Simulation summary

formula & system & method & remark & height of the only peak in the O K-edge absorption cross-section [Mb] \\
\hline
underdense amorphous InGaZnO4 of density 4.75 g/cm³ & O atom (neighbours Ga at 1.87 Å (which has 4 O), Ga at 1.89 Å (4 O), In at 2.13 Å (5 O)), quenched structure 6 without defects, reorganized into a lower-energy form, spectrum broadened by 1 eV, energy scale aligned using the measured ZnO peak & LAK with a full core hole on r2SCAN geometries & not checked against measurements; a learned potential made the glass & 1.19 \\